Calculated properties

## PbFCl-type barium fluoride bromide
r²SCAN+rVV10 results
magnetic moment: 0.0 μB/atom